Computed values

Q: What does PBEsol give for PbTiO3 (perovskite) ((001) film at +2% biaxial strain, space group Amm2, pseudocubic axes a ≤ b) (remark: the same calculation in PBEsol on the r2SCAN+rVV10 structure missed its lab check)?
A: The optical permittivity along a is 7.04, the optical permittivity along b is 7.04 and the optical permittivity along c is 7.48.

Task: estimate the PBEsol result for perovskite CdTiO3 (stress-free, space group Pna21, pseudocubic axes a ≤ b ≤ c) (remark: the same calculation in PBEsol on the r2SCAN+rVV10 structure missed its lab check).
Answer: optical permittivity along a 7.08, optical permittivity along b 7.08 and optical permittivity along c 6.80

Q: What does PBEsol give for perovskite KNbO3 ((001) film at -3% biaxial strain, space group P4mm, pseudocubic axes a ≤ b) (remark: the same calculation in PBEsol on the r2SCAN+rVV10 structure missed its lab check)?
A: The optical permittivity along a is 5.75, the optical permittivity along b is 5.75 and the optical permittivity along c is 4.48.

Task: estimate the LDA result for rutile TiO2 ((110) film strained 25% of the way to the lattice of MoO2, space group Imma, the ideal rutile cell's axes a ≤ b) (remark: the same calculation in PBEsol on the r2SCAN+rVV10 structure missed its lab check).
Answer: optical permittivity along a 7.23, optical permittivity along b 7.23 and optical permittivity along c 8.82

Task: estimate the LDA result for BaZrO3 (perovskite) ((110) film at -2% biaxial strain, space group Imma, pseudocubic axes a ≤ b) (remark: the same calculation in PBEsol on the r2SCAN+rVV10 structure missed its lab check).
Answer: optical permittivity along a 4.97, optical permittivity along b 4.97 and optical permittivity along c 4.93

Task: estimate the LDA result for rutile TiO2 ((001) film at +0.5% biaxial strain, space group P42/mnm, the ideal rutile cell's axes a ≤ b) (remark: the same calculation in PBEsol on the r2SCAN+rVV10 structure missed its lab check).
Answer: optical permittivity along a 7.38, optical permittivity along b 7.38 and optical permittivity along c 8.91

Task: estimate the PBEsol result for a superlattice of alternating (110) layers of rock-salt MgO and CaO (1 and 1 cation planes in turn, stress-free, space group P4/mmm, pseudocubic axes a ≤ b) (remark: the same calculation in PBEsol on the r2SCAN+rVV10 structure missed its lab check).
Answer: optical permittivity along a 3.72, optical permittivity along b 3.72 and optical permittivity along c 3.68

Q: What does PBEsol give for a rutile (001) TiO2/HfO2 SL (7 and 1 cation planes in turn, stress-free, space group Pmna, the ideal rutile cell's axes a ≤ b) (remark: the same calculation in PBEsol on the r2SCAN+rVV10 structure missed its lab check)?
A: The optical permittivity along a is 6.69, the optical permittivity along b is 6.69 and the optical permittivity along c is 7.99.

Task: estimate the PBEsol result for Ba-substituted perovskite SrTiO3 (1 Ba on Sr sites per 4 formula units) ((001) film clamped to the lattice of SrMoO3, space group Pmm2, pseudocubic axes a ≤ b) (remark: the same calculation in PBEsol on the r2SCAN+rVV10 structure missed its lab check; for one orientation of the dopants; its symmetry isn't settled).
Answer: optical permittivity along a 5.91, optical permittivity along b 5.91 and optical permittivity along c 6.25

Task: estimate the PBEsol result for perovskite SrTiO3 ((110) film at +2% biaxial strain, space group Cc, pseudocubic axes a ≤ b) (remark: the same calculation in PBEsol on the r2SCAN+rVV10 structure missed its lab check).
Answer: optical permittivity along a 5.94, optical permittivity along b 5.94 and optical permittivity along c 5.74

Q: What does PBEsol give for anatase TiO2 with 1 Ti replaced by Zr in a supercell of 8 formula units ((101) film at +2% biaxial strain, space group P1, the ideal anatase cell's axes) (remark: the same calculation in PBEsol on the r2SCAN+rVV10 structure missed its lab check)?
A: The optical permittivity along a is 6.67, the optical permittivity along b is 6.27 and the optical permittivity along c is 5.93.

Q: What does LDA give for rock-salt MgO ((111) film at +2% biaxial strain, space group R-3m, pseudocubic axes a ≤ b ≤ c) (remark: the same calculation in PBEsol on the r2SCAN+rVV10 structure missed its lab check)?
A: The optical permittivity along a is 3.15, the optical permittivity along b is 3.15 and the optical permittivity along c is 3.15.

Task: estimate the LDA result for a perovskite (SrTiO3)_8 cell with 1 H inserted interstitially and Ga occupying 1 of the Ti positions (lowest arrangement found, stress-free, space group Pm, pseudocubic axes a ≤ b ≤ c) (remark: the same calculation in PBEsol on the r2SCAN+rVV10 structure missed its lab check).
Answer: optical permittivity along a 5.84, optical permittivity along b 5.74 and optical permittivity along c 5.95

Q: What does PBEsol give for Ca2ZrO4 (Ruddlesden-Popper) (stress-free, space group Pbca, the ideal Ruddlesden-Popper cell's axes a ≤ b) (remark: the same calculation in PBEsol on the r2SCAN+rVV10 structure missed its lab check)?
A: The optical permittivity along a is 4.21, the optical permittivity along b is 4.21 and the optical permittivity along c is 4.10.

Q: What does LDA give for Ba-substituted perovskite SrTiO3 (1 Ba on Sr sites per 4 formula units) (stress-free, space group Pmm2, pseudocubic axes a ≤ b ≤ c) (remark: the same calculation in PBEsol on the r2SCAN+rVV10 structure missed its lab check; a lower form of the perovskite cell exists; its symmetry isn't settled)?
A: The optical permittivity along a is 6.41, the optical permittivity along b is 6.31 and the optical permittivity along c is 6.31.

Q: What does PBEsol on r2SCAN+rVV10 geometries give for a (100) superlattice of rutile TiO2 and ZrO2 (5 and 1 cation planes in turn, stress-free, space group P2, the ideal rutile cell's axes) (remark: this method missed its lab check; the rutile cell can't hold a distortion that may lower it)?
A: The optical permittivity along a is 6.93, the optical permittivity along b is 6.99 and the optical permittivity along c is 8.01.